Computed values

Calculations on a defect pair of Zn substituting for Ga and Al substituting for Ga in wurtzite gallium nitride (No. 186) (charge 0, spin 1/2, about C1 symmetry, nucleus: Ga with 4 N at 1.93 to 1.96 Å, 1.95 Å from the atom with the most spin, the 3rd highest in isotropic coupling's size of 3 such) with PBEsol on HSE06 geometries yield a quadrupole coupling eQVzz/h of ⁶⁹Ga of 10.3 MHz and a net spin on the atom (in its Voronoi cell) of -0.001 electrons.

Calculations on a defect pair of Mg substituting for Ga and In substituting for Ga in beta-gallium oxide (charge +1, spin 1, on the Ga site with 6 O at a mean 2.00 Å and the Ga site with 6 O at a mean 2.00 Å, about C1 symmetry, nucleus: Ga with 6 O at 1.92 to 2.12 Å, 2.12 Å from the atom with the most spin) with hybrid DFT (HSE06) yield a quadrupole coupling eQVzz/h of ⁶⁹Ga of 22.3 MHz, a field-gradient asymmetry η of 0.10, a net spin on the atom (in its Voronoi cell) of -0.006 electrons, a net s spin on the atom (in its PAW sphere) of -0.002 electrons and a net p spin on the atom (in its PAW sphere) of -0.005 electrons.

Calculations on a defect pair of a Li interstitial and Ga substituting for Si in α-quartz silica (charge +1, spin 1/2, about C1 symmetry, nucleus: Ga with 4 O at 1.74 to 1.93 Å and 1 Li at 2.63 Å, part of the defect, 1.93 Å from the atom with the most spin) with hybrid DFT (HSE06) (remark: HSE06, which gave the structure, may spread the hole too far) yield a quadrupole coupling eQVzz/h of ⁶⁹Ga of -44.4 MHz, a field-gradient asymmetry η of 0.78, a net spin on the atom (in its Voronoi cell) of -0.005 electrons, a net s spin on the atom (in its PAW sphere) of -0.004 electrons, a net p spin on the atom (in its PAW sphere) of -0.009 electrons and a net d spin on the atom (in its PAW sphere) of 0.004 electrons.

Calculations on a defect pair of La substituting for Hf and Ga substituting for Hf in HZO (No. 7) (polar orthorhombic phase, Hf and Zr in alternate (001) planes, charge -1, spin 1/2, about C1 symmetry, nucleus: Ga with 4 O at 1.88 to 1.93 Å, part of the defect, 2.81 Å from the atom with the most spin) with hybrid DFT (HSE06) (remark: this charge is never the stable one) yield a quadrupole coupling eQVzz/h of ⁶⁹Ga of -32.1 MHz, a field-gradient asymmetry η of 0.85, a net spin on the atom (in its Voronoi cell) of -0.007 electrons, a net s spin on the atom (in its PAW sphere) of -0.002 electrons and a net p spin on the atom (in its PAW sphere) of -0.004 electrons.

With DD-PBE0 on HSE06 geometries, we obtain for a defect pair of an In vacancy and W substituting for In in monoclinic IGZO (No. 10) (Ga and Zn ordered in rows, charge -1, spin 1/2, on the In site with 6 O at a mean 2.19 Å and the In site with 6 O at a mean 2.19 Å, about C1 symmetry, nucleus: Ga with 5 O at 1.87 to 2.17 Å, 3.57 Å from the atom with the most spin) (remark: sensitive to the k-mesh) a quadrupole coupling eQVzz/h of ⁶⁹Ga of 15.4 MHz and a net spin on the atom (in its Voronoi cell) of 0.005 electrons.

With hybrid DFT (HSE06), we obtain for a defect pair of Nb substituting for Zr and Ga substituting for Zr in m-zirconia (charge -1, spin 1/2, about C1 symmetry, nucleus: Ga with 5 O at 1.93 to 2.09 Å, part of the defect, 3.15 Å from the atom with the most spin) (remark: the sign means little, as η is near 1) a quadrupole coupling eQVzz/h of ⁶⁹Ga of 15.1 MHz and a field-gradient asymmetry η of 0.92.

With DD-PBE0 on HSE06 geometries, we obtain for Ga on Mg's site next to Na on Mg's site in MgO (Fm-3m) (charge -1, spin 1/2, about C2v symmetry, nucleus: Ga with 6 O at 2.08 to 2.29 Å, part of the defect and with the most spin) (remark: this charge is never the stable one; the sign means little, as η is near 1) a quadrupole coupling eQVzz/h of ⁶⁹Ga of 4.78 MHz.